DFT results

| Compound | Symmetry | System | Functional | Remark | Vertical emission energy for radiative capture of an electron by the defect in charge state +3 [eV] | Vertical photoionization energy for electron emission from charge state +2 [eV] |
|---|---|---|---|---|---|---|
| monoclinic HfO2 | P21/c | Te on O's site, on the O site with 3 Hf neighbours at a mean 2.08 Å, net spin 1 μB at charge +3 and 0 μB at charge +2, in a metastable form at charge +3 | DFT-r2SCAN | it has rearranged away from the named sites; one charge is never the lowest (negative U); such energies were too low in their lab check | 2.47 | 4.28 |